r2SCAN+rVV10 run on NaGe2N3 (No. 36) finished: V/N = 12.1 Å3/atom
DFT-PBE run on Nb2WCN2 (No. 38), (010) surface, thickness t = 4.4 Å finished: electron work function = 3.70 eV
PBE+D3(BJ) run on MgZn2O3 (No. 156), (11-20) surface, thickness t = 6.5 Å (remark: doubtful: it includes the strain energy of another functional's geometry) finished: surface energy σ = 1.30 J m-2
r2SCAN+SOC run on Li4MgHg2Ge (No. 160), (11-20) surface, thickness t = 11.4 Å finished: theoretical electronic band gap = 0.00 eV
DFT (LDA) run on GeSb2SeTe3, neutral germanium on the tellurium site (Ge_Te) (next to 3 Ge and 3 Sb) in a sheet, 28-atom cell, μ_i = μ_i(pure element) (remark: doubtful: it includes the strain energy of another functional's geometry) finished: defect formation energy = 1.31 eV
DFT-r2SCAN run on CSi5 (No. 156), boron substitutional on silicon (B_Si) (site 2 of 5), 1 out of 20 (remark: doubtful: it includes the strain energy of another functional's geometry) finished: ΔE_sub = -0.58 eV
SevenNet-0 (machine-learned potential) run on NiCu2Al (F-43m), (110) surface, 8.1 Å film finished: surface energy σ = 1.37 J m-2
HSE06@PBE run on ZrSiO4 (F-43m), neutral O vacancy, 24-atom cell finished: theoretical largest energy gap near the Fermi level = 4.478 eV, theoretical energy separation between the highest filled and lowest empty states = 4.478 eV [observed: undoped ZrSiO4 (phase not stated): band gap = 6.5 eV (approximate)]
DFT-PBE run on In4GaP2As3 (No. 44), (100) surface, thickness t = 6.4 Å finished: surface energy σ = 0.55 J m-2
vdW-DF-C09 run on alpha-molybdenum(VI) oxide, two-dimensional structure, 2-layer-thick film finished: IP = 8.35 eV [observed: MoO3 (Pnma): ionisation energy = 9.5 eV]
rev-vdW-DF2 run on 1T-TiSSe (P3m1) finished: V/N = 20.2 Å3/atom
DFT-r2SCAN run on WSSe (P-3m1), sheet, 2 layers finished: electron affinity (EA) = 4.30 eV
DFT-PBEsol run on Ti2SiGe (No. 65), (010) surface, thickness t = 6.5 Å finished: near-Fermi-level density of states (DOS, window half-width ≈ 0.2 eV) = 0.680 states/eV per atom
DFT-PBE run on iron monoantimonide (No. 194), (11-20) surface, thickness t = 8.0 Å finished: surface energy σ = 1.20 J m-2
DFT (LDA) run on palladium thiophosphate (No. 164), two-dimensional structure, layer number N = 1 finished: IP = 6.23 eV
DFT (LDA) run on phosphorus, substitutional silicon impurity (Si_P) in a sheet, 1 out of 32 finished: net spin magnetic moment per cell = 1 Bohr magnetons, maximum site-projected spin moment = 0.561 Bohr magnetons
revPBE run on potassium tetrafluoropalladate(II) (No. 139), (001) surface, thickness t = 6.4 Å (remark: doubtful) finished: surface energy σ = 0.20 J m-2
DFT (LDA) run on HfSSe (No. 12), two-dimensional structure, 2-layer-thick film finished: theoretical electronic band gap = 0.38 eV
DFT-r2SCAN run on PtNiCuAl3 (R3m), Au substituting for Ni, 1 in 4 finished: a-axis lattice constant = 4.054 Å, c-axis lattice parameter = 20.40 Å, average nearest-neighbor distance at the 10-coordinate dopant site = 2.789 Å, change in average atomic volume = 2.240 %
SCAN run on FeSi-type ruthenium monosilicide (No. 198), (001) surface, thickness t = 9.4 Å (remark: doubtful: it includes the strain energy of another functional's geometry) finished: surface energy σ = 2.36 J m-2
DFT-r2SCAN run on rock-salt magnesium sulphide, arsenic substitutional on sulfur (As_S), x_As = 6.25% finished: a-axis lattice constant = 5.226 Å, average nearest-neighbor distance at the 6-coordinate dopant site = 2.656 Å, change in average atomic volume = 1.305 %
DFT-PBE run on Al2PAs (No. 115), neutral aluminum vacancy defect (Vac_Al), 32-atom cell, μ_i = μ_i(pure element) finished: defect formation energy = 4.51 eV
PBE+D3(BJ) run on epsilon-GaTe (P-6m2), sheet, 2 layers finished: mean nearest-neighbor separation = 2.565 Å, height difference Δz between the highest and lowest atoms = 13.32 Å, mean layer spacing = 8.303 Å
DFT-PBE run on GaAl2As3 (No. 119), (100) surface, thickness t = 10.1 Å finished: IP = 5.18 eV
DFT-r2SCAN run on Ag3AsS4 (P-43m) (remark: doubtful) finished: near-Fermi-level density of states (DOS, window half-width ≈ 0.4 eV) = 0.094 states/eV per atom
PBE+D3 run on arsenic(III) sulfide (No. 14), two-dimensional structure, layer number N = 1 finished: electron affinity (EA) = 3.48 eV
PET-MAD-S 1.6+D3(BJ) (machine-learned potential) run on HfTiN2Cl2 (No. 11), two-dimensional structure, 2-layer-thick film finished: cleavage energy = 0.26 J m-2
MACE-MPA-0 (machine-learned potential) run on Rb2TeBrCl5 (I4mm) (remark: doubtful: the cell and its end members may not have kept one structure) finished: ΔH_mix relative to Rb2TeCl6 (Fm-3m) and Rb2TeBr6 (Fm-3m) = 1.826 meV atom⁻¹
DFT-r2SCAN run on orthorhombic magnesium silicon nitride, neutral magnesium self-interstitial (Mg_i), cell size N_atoms = 32 finished: theoretical largest energy gap near the Fermi level = 2.651 eV, theoretical energy separation between the highest filled and lowest empty states = 1.211 eV [observed: undoped MgSiN2 (Pna21): band gap = 5.6 eV (X-ray emission and absorption)]
DFT-PBE run on TaV4 (No. 12), (110) surface, thickness t = 4.1 Å finished: surface energy σ = 2.59 J m-2
HSE06@PBE run on aluminium tantalate (No. 36) finished: theoretical electronic band gap = 5.11 eV
DFT-PBE run on Ge4SSe2Te (No. 160), neutral tellurium self-interstitial (Te_i), cell size N_atoms = 32 finished: largest atomic shift in the host crystal = 2.856 Å